Simulation summary

Calculations on SrTiF6 (R-3m) with HSE06 yield a calculated minimum direct band gap of 6.640 eV.

Calculations on Mg4ZnHgAs4 (P3m1) (-3% uniaxial strain along [0001]) with HSE06 yield a calculated minimum direct band gap of 0.837 eV, a median of the optical transition energies of 4.048 eV, an energy relative to the unstrained structure of 5.807 meV per atom and an applied uniaxial stress (σ > 0 for tension) of -2.873 GPa.

Calculations on corundum-type Mg4O9Ta2 (P-3c1, No. 165) (at 6 GPa) with r²SCAN yield a calculated minimum direct band gap of 4.804 eV.

Calculations on C6H4FNO (P2_1, No. 4) with rVV10 yield a calculated minimum direct band gap of 0.567 eV.